With HSE, we obtain for a defect pair of a Zr substitutional on Si and a Sn substitutional on Si in alpha-quartz SiO<sub>2</sub> (charge +1, spin 1/2, about C1 symmetry, nucleus: Zr with 6 O at 1.89 to 2.74 Å, part of the defect, 2.33 Å from the atom with the most spin) (remark: the isotropic part is numerically unsure by about 3 MHz; the isotropic part lacks core polarization) a ⁹¹Zr Fermi contact term A<sub>iso</sub> of 12.2 MHz.

Calculations on a defect pair of an O vacancy defect and a Ti substitutional on Zr in m-ZrO<sub>2</sub> (charge -1, spin 1/2, on the O site with 3 Zr at a mean 2.09 Å, about C1 symmetry, nucleus: Zr with 6 O at 2.04 to 2.29 Å, 3.36 Å from the atom with the most spin) with r2SCAN on HSE06 geometries (remark: hardly checked against measurements for such a metal; the isotropic part is numerically unsure by about 3 MHz; the isotropic part lacks core polarization; in a test radical the isotropic part was over 25% off the all-electron value) yield a ⁹¹Zr Fermi contact term A<sub>iso</sub> of 19.9 MHz.

Calculations on a defect pair of an O vacancy defect and an Al substitutional on Si in ZrSiO<sub>4</sub> in I4<sub>1</sub>/amd, No. 141 (charge 0, spin 1/2, about Cs symmetry, nucleus: Zr with 7 O at 2.07 to 2.25 Å, 3.69 Å from the atom with the most spin) with HSE (remark: the isotropic part is numerically unsure by about 3 MHz; the isotropic part lacks core polarization) yield a ⁹¹Zr Fermi contact term A<sub>iso</sub> of -39.1 MHz.

Calculations on a defect pair of an Y substitutional on Hf and a W substitutional on Hf in ordered Hf<sub>0.5</sub>Zr<sub>0.5</sub>O<sub>2</sub> in Pc, No. 7 (polar orthorhombic phase, Hf and Zr in alternate (001) planes, charge -1, spin 1, about C1 symmetry, nucleus: Zr with 7 O at 2.05 to 2.24 Å, 3.43 Å from the atom with the most spin) with HSE (remark: hardly checked against measurements for such a metal; the isotropic part is numerically unsure by about 3 MHz; the isotropic part lacks core polarization) yield a ⁹¹Zr Fermi contact term A<sub>iso</sub> of -7.98 MHz.

With DD-PBE0 on HSE06 geometries, we obtain for a Zr substitutional on Al in wurtzite AlN (charge 0, spin 1/2, about Cs symmetry, nucleus: Zr with 5 N at 2.06 to 2.74 Å, part of the defect and with the most spin) (remark: hardly checked against measurements for such a metal; much of the isotropic part may be the PAW potential's error; the isotropic part is numerically unsure by about 3 MHz; the orbital term is left out, and may be large; the isotropic part lacks core polarization) a ⁹¹Zr Fermi contact term A<sub>iso</sub> of 98.2 MHz.

With DD-PBE0 on HSE06 geometries, we obtain for a defect pair of an interstitial H atom and a Zr substitutional on Y in cubic Y<sub>2</sub>O<sub>3</sub> in Ia-3, No. 206 (charge -1, spin 1/2, on the Y site with 6 O at a mean 2.28 Å, about C1 symmetry, nucleus: Zr with 6 O at 2.15 to 2.26 Å, part of the defect and with the most spin) (remark: hardly checked against measurements for such a metal; much of the isotropic part may be the PAW potential's error; the isotropic part is numerically unsure by about 3 MHz; the orbital term is left out, and may be large; the isotropic part lacks core polarization) a ⁹¹Zr Fermi contact term A<sub>iso</sub> of -52.1 MHz.

Calculations on a defect pair of a Zr substitutional on In and a Mg substitutional on In in c-In<sub>2</sub>O<sub>3</sub> (charge +1, spin 1/2, on the In site with 6 O at a mean 2.18 Å and the In site with 6 O at a mean 2.19 Å, about C1 symmetry, nucleus: Zr with 6 O at 2.05 to 2.20 Å, part of the defect, 4.98 Å from the atom with the most spin) with HSE (remark: the isotropic part is numerically unsure by about 3 MHz; the isotropic part lacks core polarization) yield a ⁹¹Zr Fermi contact term A<sub>iso</sub> of -0.11 MHz.

Calculations on a defect pair of an O self-interstitial and a Zr substitutional on Ga in beta-Ga<sub>2</sub>O<sub>3</sub> in C2/m, No. 12 (charge 0, spin 1/2, on the Ga site with 6 O at a mean 2.00 Å, about C1 symmetry, nucleus: Zr with 7 O at 2.05 to 2.24 Å, part of the defect, 2.08 Å from the atom with the most spin) with HSE (remark: this charge is never the stable one; the isotropic part is numerically unsure by about 3 MHz; the isotropic part lacks core polarization) yield a ⁹¹Zr Fermi contact term A<sub>iso</sub> of 16.1 MHz.